We ran r²SCAN+rVV10 on the reaction Se-Se + HF → Se-F + H-Se of one molecule with one Se-Se bond in amorphous As2Se3 network (single 2.35 Å Se–Se bond, a low-TS choice, attacked Se linked to 1 Se and 1 As, leaving Se linked to 1 Se and 1 As at an angle of 92° to the bond) (remark: barely checked against measurements; a learned potential made the glass; other bonds change too; probably about 0.2 eV too low, to judge by coupled cluster on molecules; the highest of 2 saddles; the attacked bond doesn't fully break; a higher saddle may lie on the way) and found that its transition state energy ETS (referenced to the free gas and pristine glass) is 1.46 eV and its barrier height from the molecule's lowest-energy configuration adjacent to the bond is 1.91 eV.
We ran r²SCAN+rVV10 on the reaction Al-O + H2 → Al-H + H-O of one molecule with one Al-O bond in amorphous LaAlO3 (lowest found in a search over such bonds) (remark: barely checked against measurements; a learned potential made the glass; probably about 0.2 eV too low, to judge by coupled cluster on molecules; the search is unsure in glasses with a metal; the molecule may have easier ways to react; the attacked bond doesn't fully break) and found that its transition state energy ETS (referenced to the free gas and pristine glass) is 0.89 eV.
When the reaction Si-C + HCl → Si-Cl + H-C of one molecule with one Si-C bond in SiCO glass without hydrogen (carbon content 9 at.%, represented by Si42C10O64) (one 1.88 Å Si–C bond chosen for a low-energy product, attacked Si bonded to 3 O + 1 C, leaving C bonded to 4 Si, its other bonds at 108°, 110° and 128° to the reacting bond) is calculated with rev-vdW-DF2 on r²SCAN+rVV10 geometries (remark: barely checked against measurements; the glass is a bond-switching model; other bonds change too; probably about 0.2 eV too low, to judge by coupled cluster on molecules; the highest of 2 saddles), the transition state energy ETS (referenced to the free gas and pristine glass) is 2.81 eV and the barrier height from the molecule's lowest-energy configuration adjacent to the bond is 3.24 eV.
When the reaction Si-O + NH3 → Si-NH2 + H-O of one molecule with one Si-O bond in amorphous Si44O66 (SiOₓ, x = 1.5) (cleavage of one 1.63 Å bond selected for a low-lying TS, attacked Si coordinated to 3 O and 1 Si, departing O to 2 Si, bond angle 157° at that O) is calculated with r²SCAN on r²SCAN+rVV10 geometries (remark: barely checked against measurements; the glass is a bond-switching model; probably about 0.2 eV too low, to judge by coupled cluster on molecules; the highest of 2 saddles; a higher saddle may lie on the way), the transition state energy ETS (referenced to the free gas and pristine glass) is 1.10 eV and the barrier height from the molecule's lowest-energy configuration adjacent to the bond is 1.24 eV.